Calculated properties

Crystal & Symmetry & Case & Functional & Remark & Result \\
\hline
monoclinic InAu$_2$Sb & No. 6 & under uniaxial strain of -0.75% in the [010] direction & DFT (PBEsol) & - & density of states within about 0.2 eV of the Fermi level 0.393 states/eV per atom; mean Fermi velocity 9.028 10⁵ m/s; energy relative to the unstrained cell 0.181 meV/atom; uniaxial stress, positive in tension -0.319 GPa \\
tetragonal Mn$_2$Al & No. 140 & - & mBEEF & not the ground state; doubtful & volume 11.9 Å³ per atom \\
monoclinic CsK$_3$Au$_2$As$_2$ & No. 6 & - & DFT (PBEsol) & - & formation energy -0.47 eV per atom \\
rhombohedral ZrTi$_2$TaN$_4$ & No. 160 & - & DFT (PBEsol) & - & formation energy -1.70 eV per atom \\
monoclinic MgCd$_2$Se$_3$ & No. 9 & - & HSE06 hybrid DFT & - & computed band gap 2.16 eV \\
tetragonal Fr$_2$AsOCl$_4$F & No. 107 & - & r2SCAN meta-GGA & without LO-TO splitting & highest zone-center phonon frequency 851 cm⁻¹ \\
monoclinic ScBS$_3$ & No. 12 & - & r2SCAN meta-GGA & - & volume 16.6 Å³ per atom \\
orthorhombic TaRhAl & No. 74 & at the lattice parameters of TaCuAl & r2SCAN meta-GGA & - & density of states within about 0.2 eV of the Fermi level 0.900 states/eV per atom \\
tetragonal NiAu$_2$Zn & No. 123 & - & r2SCAN meta-GGA & - & resistivity times mean free path, ρλ (in the basal plane) 13.26 10⁻¹⁶ Ω m²; resistivity times mean free path, ρλ (along c) 27.33 10⁻¹⁶ Ω m² \\
Mg2SeTe & I-42d & +1.5% biaxial strain in the (100) plane, other dimensions held & GW (G0W0@r²SCAN) & - & computed band gap 3.83 eV \\
Sr2SH2 & P-3m1 & - & rSCAN & - & mean electron effective mass 0.60 electron masses \\
K2InLiTeSe & I212121 & - & r2SCAN meta-GGA & - & computed band gap 0.44 eV \\